DFT results

| formula | symmetry | theory | density of states within about 0.2 eV of the Fermi level [states/eV per atom] |
|---|---|---|---|
| GeBiGaTe4 | I-4m2 | LDA | 0.613 |